At the GGA-PBEsol level, Ir6Cu3AlIn2 in C2/m shows a mean Ir-site bond distance (CN = 12) of 2.727 angstrom.
According to GGA-PBEsol, Co2Ag2CuIr in C2/m has a mean Ir-site bond distance (CN = 12) of 2.715 angstrom.
At the GGA-PBEsol level, Ir2Cu4Al in C2/m shows a mean Ir-site bond distance (CN = 12) of 2.636 angstrom.